Simulation summary

Formula  Space group  Case  Method  Result
Mg(N3)2  I41/amd  -  r2SCAN  magnetic moment 0.00 μB per atom
Ni₂Ta₆C₃S₆  P3̄m1  compare: mixture  RPBE against the same mixture  energy in RPBE above the mixture of its competing phases 7 meV per atom
Ba₂BiRhN₂  Cmmm  ISPIN = 1  r²SCAN+rVV10  volume 25.9 Å³ per atom
CsFeSnS₃  Cmcm  -  r²SCAN linear response, Monte Carlo  Néel temperature by linear response 258 K
CuFeF₆  R3̄  -  r²SCAN+U  density 4.07 g/cm³; energy above competing phases -15 meV/atom
Ca₃Lu₂C₇  I4/mmm  -  HSE06  theoretical least direct gap 0.17 eV
BaAgBi  P63/mmc  -  HSE06  formation energy -0.80 eV per atom
Ti11Ag6  I4/mmm  -  r2SCAN  formation energy -0.02 eV per atom
Ba(OH)₂·H₂O  Cm  -  r²SCAN+rVV10  volume 10.0 Å³ per atom
Rb2MnTaS4  P4222  -  r²SCAN+rVV10  spin polarisation of a current along its best direction 0.0 %; largest altermagnetic splitting 0.00 eV; mean altermagnetic splitting 0.000 eV; lead of the best altermagnetic order over the best other -0.3 meV per magnetic atom
AgCuO₂  R3̄m  -  r2SCAN  largest atomic moment 0.98 μB; magnetisation 0.00 T; lead of parallel spins over the best other order -10.5 meV per magnetic atom
CsBeCl3  Pnma  -  r²SCAN+rVV10  density 3.04 g/cm³; energy above competing phases 11 meV/atom; cohesive energy 3.76 eV/atom